Simulation summary

HSE06-D3(BJ)//r²SCAN+rVV10 gives the reaction N-AlMe2* + NH3 + NH3 → N-AlMe(NH2)* + CH4 + NH3 (co-reactant's ligand exchange; following N-H* + AlMe3 → N-AlMe2* + CH4; the grafted Al is bonded to one N and two NH2 of the surface) on β-Si<sub>3</sub>N<sub>4</sub> (0001) surface with NH<sub>2</sub> and NH densities of 6.0 and 6.0 nm⁻², respectively (surface cell area 1.50 nm²) (remark: r2SCAN+rVV10 missed its lab check on barriers) a transition-state energy relative to the adsorbed state of 1.60 eV and an energy of the transition state above the separated reactants of 0.84 eV.

ωB97M-V//ωB97X-D3(BJ) predicts that gaseous GeH2(NHMe) (name: dihydrido(methylamido)germanium) (remark: not checked against measurements) has an adiabatic ionization potential of 6.59 eV.

optB88-vdW//rev-vdW-DF2 gives SiFN(CH<sub>3</sub>)<sub>2</sub>* → N(CH<sub>3</sub>)<sub>2</sub>* + SiF* on Si-terminated IrSi(011) (b < a < c) (remark: the same calculation in rev-vdW-DF2 missed its lab check) an activation barrier relative to the adsorbed reactant of 0.84 eV.

HSE06 on r²SCAN geometries gives an In atom (bonded to 5 O; 3.50 Å from the defect) at interstitial H (charge -1; as H on metal; nearest metals Ga at 1.5 Å, Zn at 2.3 Å, Ga at 2.5 Å, Ga at 2.9 Å and Zn at 3.0 Å) in amorphous InGaZnO<sub>4</sub> (remark: such values missed their lab check, which had only other elements; a learned potential made the glass; the structure isn't a minimum in HSE06; usually not the lowest form at this charge) a C_Q (e²qQ/h) of ¹¹⁵In of 217 MHz.

transition-state theory on PBEsol with r²SCAN+rVV10's prefactor predicts that a single Mo adatom on Cu(100) (remark: the same calculation in r2SCAN+rVV10 missed its lab check on barriers) has a single-path hopping rate in the most favourable direction at 25 °C of 420 s⁻¹, a single-path hopping rate in the most favourable direction at 100 °C of 39000 s⁻¹, a single-path hopping rate in the most favourable direction at 250 °C of 6.9e+06 s⁻¹ and a single-path hopping rate in the most favourable direction at 400 °C of 1.2e+08 s⁻¹.

ωB97M-V//ωB97X-D3(BJ) predicts that gaseous RhCp(OH2)⁻ (in loosely held pieces, anion of: aqua(cyclopentadienyl)rhodium) has a ground-state multiplicity of 4.

B2GP-PLYP-D3(BJ)//ωB97X-D3(BJ) predicts that dissociative electron attachment to gas-phase PH<sub>2</sub>I yielding I⁻ and PH<sub>2</sub> (remark: not checked against measurements) has a thermochemical reaction threshold ΔE(0 K) of -0.84 eV.

r²SCAN gives a Zn atom (neighbours O at 1.92, 1.95 and 1.96 Å; nearest metal Zn at 2.53 Å; 2.18 Å from the defect) with the most spin in its sphere at an O vacancy (charge +1; the missing O was bonded to 5 Zn; nearest metals Zn at 2.2 Å, Zn at 2.2 Å, Zn at 2.3 Å, Zn at 2.4 Å and Zn at 2.7 Å) in amorphous gallium zinc oxide with an atomic Ga:Zn ratio of 1:5 (remark: not checked against measurements; a learned potential made the glass; it may ionize in a larger cell; the isotropic part lacks core polarization; this form is never the stable one in HSE06) an isotropic ⁶⁷Zn hyperfine coupling constant of 231 MHz, a ⁶⁷Zn hyperfine principal value (smallest in magnitude) of 220 MHz, an intermediate-magnitude ⁶⁷Zn A-tensor principal component of 224 MHz and a largest-magnitude principal value of the ⁶⁷Zn hyperfine tensor of 249 MHz.

RPBE gives a near-interface O vacancy in SiO<sub>2</sub>/4H-SiC(11-20) (0.0 Å into the amorphous SiO2 from interface 1, total charge 0, reaction: Si-Si + H2 → Si-H + H-Si) (remark: one path at one site in one model; may include a change elsewhere in the stack; the reactants have a lower arrangement; not checked against measurements) an E<sub>IS</sub> − E(site⁰) − E(H<sub>2</sub>, gas) of 0.75 eV.

harmonic transition-state theory on RPBE//rev-vdW-DF2 gives the decomposition of SiCl<sub>2</sub>CH<sub>3</sub>* into CH<sub>3</sub>* + SiCl<sub>2</sub>* on the Si-terminated (021) facet of TiSi<sub>2</sub> in the C49 structure (cell axes a < c < b) a lg(k<sub>fwd</sub>/s⁻¹) at 200 °C of -1.1, a lg(k<sub>fwd</sub>/s⁻¹) at 300 °C of 1.3, a lg(k<sub>fwd</sub>/s⁻¹) at 400 °C of 3.0 and a common logarithm of the rate constant of the back reaction in s⁻¹ per site, at 300 °C and unit coverages of 0.2.

r²SCAN-D4//ωB97X-D3(BJ) predicts that the gas-phase dissociation PCl2(NEt2) → PCl(NEt2) + Cl (remark: not checked against measurements) has a bond strength (BDE, 0 K) of 3.44 eV.

RPBE + Boltzmann transport predicts that cubic YMgCu<sub>4</sub> (F-43m, no. 216) (remark: the same calculation in r2SCAN missed its lab check) has a phonon-limited electron mean free path at 295 K, calculated as ρλ divided by the phonon-limited resistivity of 9.80 nm and a current-weighted average mean free path of electrons at 295 K of 10.6 nm.